DFT results

## tetragonal ScZrN2 (scandium zirconium nitride) (#123), (110)-oriented surface
r2SCAN meta-GGA results
adsorption energy of whole H2O in r2SCAN: -0.64 eV